ScIn2GaO6 in R3, rhombohedral by r²SCAN (remark: doubtful: it includes the strain energy of another functional's geometry) => energy of mixing ΔE_mix (reference states: ScIn3O6 and ScGa3O6, both in space group R3) 17.87 meV/atom